First-principles data

1. surface step Si3H8(ads) → SiH3SiH2(ads) + SiH3(ads) on Co/Si-terminated CoSi(100) with a preadsorbed iPr-amd coverage of 1.3 nm⁻², 1.56 nm² cell, iPr-amd: N,N'-diisopropylacetamidinate: rev-vdW-DF2 silicon–silicon distance in the transition structure (bond being broken) 3.57 Å, magnitude of the imaginary frequency at the transition state in the rigid-slab approximation 133 cm⁻¹, transition-state net Bader charge of the adsorbate -0.07 e, change in forward activation energy on including zero-point energy -0.01 eV
2. cleavage of Si2Cl6* to 2 SiCl3* on Si-terminated tetragonal MoSi2(112) at 6.5 nm⁻² Cl precoverage, 1.24 nm² cell: rev-vdW-DF2 (remark: the surface itself rearranges; the layer rearranges into a higher form than its reference, and a lower one may exist; may include a further rebuilding of the surface; a lower path, on which other bonds change too, may exist) silicon–silicon distance in the transition structure (bond being broken) 2.78 Å, magnitude of the imaginary frequency at the transition state in the rigid-slab approximation 11 cm⁻¹, transition-state net Bader charge of the adsorbate -0.60 e, change in forward activation energy on including zero-point energy -0.03 eV